DFT results

AuRhF₅ (space group C2/c, monoclinic); DFT-r2SCAN; site-resolved magnetic moment (Au) 0.51 μB; site-resolved magnetic moment (Rh) 0.11 μB
Y2PtGe2 (space group C2/m); DFT-r2SCAN; calculated band gap 0.0 eV